With PBEsol (partly with r2SCAN force constants) + T-matrix and Boltzmann transport, we obtain for a Co atom occupying a C lattice site (CoC) in zinc-blende SiC (defect charge +1, off-center Co resembling an interstitial next to a vacancy, scattering by free carriers excluded, 1e20 defects per cm³) (remark: the same calculation in r2SCAN missed its lab check on dopants that give free carriers; the defect's scattering is probably a little low; may not be converged in the phonon mesh; from a small supercell, whose images affect the defect strongly; rough, as a distortion around the defect is nearly unstable) a lattice thermal conductivity κL at 300 K including only the force-constant perturbation of the defect of 153 W/m·K.

Calculations on a Zn atom (bonded to 4 O; to 5 O without the defect; 2.47 Å from the defect) at interstitial H (charge -1; as a hydroxyl; nearest metals Zn at 2.5 Å, In at 2.5 Å, In at 2.7 Å, Zn at 2.7 Å and Zn at 2.8 Å) in a-InGaZnO4 (cooling rate 270 K/ps) with HSE06 on r2SCAN geometries (remark: such values missed their lab check; a learned potential made the glass; the structure isn't a minimum in HSE06; it may ionize in a larger cell; metals trap two of the electrons, and in HSE06 such forms are almost never as stable as charge +1; includes a lasting rearrangement of the glass) yield a ⁶⁷Zn C_Q of -17.5 MHz.

With r²SCAN, we obtain for an O atom (bonded to 1 In and 3 Zn; 3.30 Å from the defect) at an O vacancy (charge +2; the missing O was bonded to 1 In, 1 Ga and 2 Zn; nearest metals Zn at 1.9 Å, Ga at 2.0 Å, In at 2.0 Å, Zn at 2.7 Å and Zn at 3.7 Å) in amorphous mixed oxide of indium, gallium and zinc in the atomic proportions 2:1:1 (remark: such values missed their lab check; a learned potential made the glass; includes a lasting rearrangement of the glass) a ¹⁷O quadrupole coupling constant (C_Q) of 1.61 MHz and a quadrupole asymmetry parameter η of 0.86.

Calculations on gaseous IrI2⁻ (triplet, anion of: iridium diiodide) with ωB97X-D3(BJ) yield a zero-point vibrational energy of 0.029 eV.

With HSE06 on r2SCAN+rVV10 geometries, we obtain for wurtzite GaN doped with 16.7% Gd on the cation sites ((0001) epitaxial film, biaxial strain of +2%, alloy modelled by one Ga40Gd8N48 SQS, spatially uniform P reversal passing through hexagonal BN-like layers) (remark: 4f levels left out) a calculated VBM–CBM gap (at the transition state) of 2.50 eV.

Calculations on a C atom (bonded to N and 2 C; 2.1 Å above the adsorbate-free surface's top heavy atom) of intact adsorbed benzotriazole on Ru(0001)-(2×2) with 0.25 ML of O in hcp sites (surface coverage 0.99 nm⁻²) with r2SCAN+rVV10 yield an internuclear distance of the carbon-nitrogen bond of 1.36 Å, a smallest bond length d(C–C) of 1.39 Å and a maximum C–C bond length of 1.41 Å.

With r²SCAN, we obtain for Pca2₁ ZrO2 with 3.12% Zn on cation sites, compensated by vacancies on 1.56% of O sites (0 GPa, Zr31ZnO63 quasirandom supercell, single configuration, single domain, 1-axis on the long axis, 3-axis on the polarization vector as defined from cubic fluorite) (remark: not checked against measurements) a d33 piezoelectric coefficient of -1.4 pm/V, a d31 piezoelectric coefficient of -4.0 pm/V, a d32 piezoelectric coefficient of -3.3 pm/V, a d15 piezoelectric coefficient of -3.6 pm/V, a d24 piezoelectric coefficient of 8.8 pm/V and an effective thin-film piezoelectric constant d33,f, clamped in plane, along c of -3.52 pm/V.

With PBEsol on rescaled r2SCAN geometries, we obtain for a free-standing [110] NW (diameter 0.98 nm) of cubic AlRh [Pm-3m, no. 221] (24 atoms/cell, cell formula Al12Rh12) (remark: not checked against measurements) an E − E_bulk per atom at 0 K of 0.866 eV per atom and an effective surface energy γ_eff at 0 K (excess energy per nominal area) of 2.58 J/m².